According to optB88-vdW, As₂SeSCl₂ (Pm) (remark: doubtful: it includes the strain energy of another functional's geometry) has an alloy formation enthalpy from the P21/m parent compounds AsSCl and AsSeCl of 2.175 meV/atom.